DFT results

Cu3RhAl4 in Im-3m | r2SCAN (remark: doubtful: the cell and its end members may not have kept one structure) | energy of mixing from RhAl and CuAl in the Pm-3m structure: -54.77 meV/atom